crystal, symmetry, theory, result
LiTlSnSe2, C2/m, r²SCAN+rVV10, field gradient Vzz (Li) 0.052 ×10²¹ V/m²; field gradient's asymmetry (Li) 0.93; quadrupole coupling size (Li) 0.050 MHz; highest NQR line (Li) 0.028 MHz; field gradient Vzz (Tl) -7.70 ×10²¹ V/m²; field gradient's asymmetry (Tl) 0.53
Ca5La, Amm2, DFT (r2SCAN), field gradient Vzz (La) -2.56 ×10²¹ V/m²; field gradient's asymmetry (La) 0.68; quadrupole coupling size (La) 12.8 MHz; highest NQR line (La) 2.60 MHz
Y3PdIn2Al3, P-62m, DFT (r2SCAN), field gradient Vzz (Y) -3.87 ×10²¹ V/m²; field gradient's asymmetry (Y) 0.46; field gradient Vzz (Pd) -0.91 ×10²¹ V/m²; field gradient's asymmetry (Pd) 0.00; quadrupole coupling size (Pd) 14.6 MHz; highest NQR line (Pd) 4.38 MHz
Nb₂AlC MAX phase, P6₃/mmc, DFT (r2SCAN), field gradient Vzz (Nb) 4.49 ×10²¹ V/m²; field gradient's asymmetry (Nb) 0.00; quadrupole coupling size (Nb) 34.7 MHz; highest NQR line (Nb) 5.79 MHz; field gradient Vzz (Al) -4.11 ×10²¹ V/m²; field gradient's asymmetry (Al) 0.00
tetragonal RbLiTeO₄, I4̄, DFT (r2SCAN), field gradient Vzz (Rb) 0.20 ×10²¹ V/m²; field gradient's asymmetry (Rb) 0.00; quadrupole coupling size (Rb) 0.658 MHz; highest NQR line (Rb) 0.329 MHz; field gradient Vzz (Li) 0.098 ×10²¹ V/m²; field gradient's asymmetry (Li) 0.00
trigonal ZnGaAlF₆, P312, DFT (r2SCAN), field gradient Vzz (F) -6.24 ×10²¹ V/m²; field gradient's asymmetry (F) 0.73
CrPd12Al3, P4/mmm, DFT (r2SCAN), field gradient Vzz (Cr) 0.92 ×10²¹ V/m²; field gradient's asymmetry (Cr) 0.00; quadrupole coupling size (Cr) 3.33 MHz; highest NQR line (Cr) 1.66 MHz
ZnScAlS4, Imma, DFT (r2SCAN), field gradient Vzz (Zn) 0.41 ×10²¹ V/m²; field gradient's asymmetry (Zn) 0.04; quadrupole coupling size (Zn) 1.20 MHz; highest NQR line (Zn) 0.360 MHz; field gradient Vzz (Sc) 0.94 ×10²¹ V/m²; field gradient's asymmetry (Sc) 0.65
tetragonal Zr₂NiAl₈, P4/mmm, DFT (r2SCAN), field gradient Vzz (Zr) -1.31 ×10²¹ V/m²; field gradient's asymmetry (Zr) 0.00; quadrupole coupling size (Zr) 5.57 MHz; highest NQR line (Zr) 1.67 MHz; field gradient Vzz (Ni) 2.16 ×10²¹ V/m²; field gradient's asymmetry (Ni) 0.00
hexagonal UAuGa, P6₃/mmc, DFT (r2SCAN), field gradient Vzz (Ga) 3.82 ×10²¹ V/m²; field gradient's asymmetry (Ga) 0.13; quadrupole coupling size (Ga) 15.8 MHz; highest NQR line (Ga) 7.93 MHz
monoclinic K₂SrNpO₄, P2/m, r²SCAN+U, field gradient Vzz (Sr) 9.81 ×10²¹ V/m²; field gradient's asymmetry (Sr) 0.61; quadrupole coupling size (Sr) 72.3 MHz; highest NQR line (Sr) 11.7 MHz
Ba2NdNbO6, C2/m, DFT (r2SCAN), field gradient Vzz (Ba) -5.45 ×10²¹ V/m²; field gradient's asymmetry (Ba) 0.66; quadrupole coupling size (Ba) 31.1 MHz; highest NQR line (Ba) 16.6 MHz; field gradient Vzz (Nb) 0.73 ×10²¹ V/m²; field gradient's asymmetry (Nb) 0.90
Sc3CoIr2, Cmmm, DFT (r2SCAN), field gradient Vzz (Co) 0.26 ×10²¹ V/m²; field gradient's asymmetry (Co) 0.07; quadrupole coupling size (Co) 2.59 MHz; highest NQR line (Co) 0.555 MHz
tetragonal Th₂Au, I4/mcm, DFT (r2SCAN), field gradient Vzz (Th) -39.4 ×10²¹ V/m²; field gradient's asymmetry (Th) 0.46; quadrupole coupling size (Th) 2960 MHz; highest NQR line (Th) 855 MHz
monoclinic Rb₂NpPu₂Se₆, C2/m, r²SCAN+rVV10, field gradient Vzz (Rb) -4.05 ×10²¹ V/m²; field gradient's asymmetry (Rb) 0.06; quadrupole coupling size (Rb) 13.1 MHz; highest NQR line (Rb) 6.54 MHz
monoclinic Na₂TlPaTe₄, P2/m, r²SCAN+rVV10, field gradient Vzz (Tl) 2.52 ×10²¹ V/m²; field gradient's asymmetry (Tl) 0.90
tetragonal ScCoRh₂B, P4/mmm, DFT (r2SCAN), field gradient Vzz (Sc) -0.62 ×10²¹ V/m²; field gradient's asymmetry (Sc) 0.00; quadrupole coupling size (Sc) 3.28 MHz; highest NQR line (Sc) 0.704 MHz; field gradient Vzz (Co) -7.48 ×10²¹ V/m²; field gradient's asymmetry (Co) 0.00
triclinic C₃₂H₂₄N₆O₂, P1̄, r²SCAN+rVV10, field gradient Vzz (O) 17.0 ×10²¹ V/m²; field gradient's asymmetry (O) 0.68; quadrupole coupling size (O) 10.5 MHz; highest NQR line (O) 2.93 MHz
monoclinic Y₄InAsTe₂, P2/m, r²SCAN+rVV10, field gradient Vzz (In) 11.5 ×10²¹ V/m²; field gradient's asymmetry (In) 0.19; quadrupole coupling size (In) 215 MHz; highest NQR line (In) 35.7 MHz; field gradient Vzz (As) 2.01 ×10²¹ V/m²; field gradient's asymmetry (As) 0.12
tetragonal V₂MoRh, P4/mmm, DFT (r2SCAN), field gradient Vzz (V) 0.40 ×10²¹ V/m²; field gradient's asymmetry (V) 0.00; quadrupole coupling size (V) 0.505 MHz; highest NQR line (V) 0.108 MHz; field gradient Vzz (Mo) 6.93 ×10²¹ V/m²; field gradient's asymmetry (Mo) 0.00
orthorhombic CuCrRhSe₄, Imma, DFT (r2SCAN), field gradient Vzz (Cu) -0.06 ×10²¹ V/m²; field gradient's asymmetry (Cu) 0.49; quadrupole coupling size (Cu) 0.320 MHz; highest NQR line (Cu) 0.166 MHz; field gradient Vzz (Cr) 0.61 ×10²¹ V/m²; field gradient's asymmetry (Cr) 0.43
tetragonal LiCmTiO₄, P4/nmm, DFT (r2SCAN), field gradient Vzz (Li) 0.193 ×10²¹ V/m²; field gradient's asymmetry (Li) 0.00; quadrupole coupling size (Li) 0.187 MHz; highest NQR line (Li) 0.094 MHz; field gradient Vzz (Ti) 2.96 ×10²¹ V/m²; field gradient's asymmetry (Ti) 0.00
trigonal BiAuTe, P3m1, r²SCAN+rVV10, field gradient Vzz (Bi) 6.31 ×10²¹ V/m²; field gradient's asymmetry (Bi) 0.00; quadrupole coupling size (Bi) 64.3 MHz; highest NQR line (Bi) 10.7 MHz; field gradient Vzz (Te) 8.40 ×10²¹ V/m²; field gradient's asymmetry (Te) 0.00
trigonal Cs₃RbZn₂F₉, P3̄m1, DFT (r2SCAN), field gradient Vzz (Rb) -5.56 ×10²¹ V/m²; field gradient's asymmetry (Rb) 0.00; quadrupole coupling size (Rb) 18.0 MHz; highest NQR line (Rb) 8.98 MHz; field gradient Vzz (Zn) 1.27 ×10²¹ V/m²; field gradient's asymmetry (Zn) 0.00
BaBi2F12, P-1, r²SCAN+rVV10, field gradient Vzz (Ba) -4.46 ×10²¹ V/m²; field gradient's asymmetry (Ba) 0.70; quadrupole coupling size (Ba) 25.5 MHz; highest NQR line (Ba) 13.7 MHz; field gradient Vzz (Bi) 7.13 ×10²¹ V/m²; field gradient's asymmetry (Bi) 0.80
cubic In₇GeIrO₈, F4̄3m, DFT (r2SCAN), field gradient Vzz (Ge) 0.00 ×10²¹ V/m²; field gradient Vzz (Ir) 0.00 ×10²¹ V/m²
orthorhombic Ag₈SnTe₆, Pmn2₁, r²SCAN+rVV10, field gradient Vzz (Sn) 2.98 ×10²¹ V/m²; field gradient's asymmetry (Sn) 0.15
orthorhombic HfZn₂Al₃, Cmmm, DFT (r2SCAN), field gradient Vzz (Hf) -2.10 ×10²¹ V/m²; field gradient's asymmetry (Hf) 0.33; quadrupole coupling size (Hf) 171 MHz; highest NQR line (Hf) 36.3 MHz; field gradient Vzz (Zn) -1.59 ×10²¹ V/m²; field gradient's asymmetry (Zn) 0.33
La2CuScS5, Cmc21, DFT (r2SCAN), field gradient Vzz (Cu) 4.30 ×10²¹ V/m²; field gradient's asymmetry (Cu) 0.21; quadrupole coupling size (Cu) 22.9 MHz; highest NQR line (Cu) 11.5 MHz; field gradient Vzz (Sc) -2.80 ×10²¹ V/m²; field gradient's asymmetry (Sc) 0.48
trigonal Ca₉Sn₃O₂, P3̄m1, DFT (r2SCAN), field gradient Vzz (O) -0.015 ×10²¹ V/m²; field gradient's asymmetry (O) 0.00; quadrupole coupling size (O) 0.0092 MHz; highest NQR line (O) 0.0028 MHz
hexagonal LiPrGe, P6̄2m, DFT (r2SCAN), field gradient Vzz (Li) 0.05 ×10²¹ V/m²; field gradient's asymmetry (Li) 0.51; quadrupole coupling size (Li) 0.048 MHz; highest NQR line (Li) 0.025 MHz
C16H38Cl2CuN6O8, P-1, r²SCAN+rVV10, field gradient Vzz (Cu) -3.02 ×10²¹ V/m²; field gradient's asymmetry (Cu) 0.24; quadrupole coupling size (Cu) 16.0 MHz; highest NQR line (Cu) 8.10 MHz; field gradient Vzz (Cl) -0.50 ×10²¹ V/m²; field gradient's asymmetry (Cl) 0.69